Simulation summary

| Formula | Method | Remark | Thermochemical threshold at 0 K [eV] |
|---|---|---|---|
| gas-phase dissociative ionization e⁻ + YH(OEt)2 → Y(OEt)2 + H⁺ + 2 e⁻ | B2GP-PLYP-D3(BJ)//ωB97X-D3(BJ) | not checked against measurements | 16.37 |
| appearance of H⁺ from gaseous MoH(CO)5 under electron impact (co-products: Mo(CO)5 + 2 e⁻) | PBE0-D3(BJ)//ωB97X-D3(BJ) | not checked against measurements | 15.13 |
| gas-phase dissociative electron attachment e⁻ + RuCpH(CO)2 → RuCp(CO)2 + H⁻ | ωB97M-V//ωB97X-D3(BJ) | not checked against measurements | 2.41 |
| the gas-phase dissociative electron attachment e⁻ + Ge(O)Me → GeMe⁻ + O | r2SCAN-D4//ωB97X-D3(BJ) | not checked against measurements | 3.91 |
| gas-phase dissociative ionization e⁻ + SiMe2(NHtBu) → SiMe2⁺ + NHtBu + 2 e⁻ | B2GP-PLYP-D3(BJ)//ωB97X-D3(BJ) | not checked against measurements | 10.87 |
| gas-phase ion-pair formation e⁻ + RhCp(CO)(N2) → RhCp(CO)⁻ + N2⁺ + e⁻ | B2GP-PLYP-D3(BJ)//ωB97X-D3(BJ) | not checked against measurements | 15.14 |
| gas-phase CO⁺ formation via e⁻ + MoCl(CO)3 → MoCl(CO)2 + CO⁺ + 2e⁻ | CCSD(T)//ωB97X-D3(BJ) | not checked against measurements; a ground state's spin is unsure | 15.85 |
| appearance of Br⁺ from gaseous MoCl4Br under electron impact (co-products: MoCl4 + 2 e⁻) | B2GP-PLYP-D3(BJ)//ωB97X-D3(BJ) | not checked against measurements | 13.18 |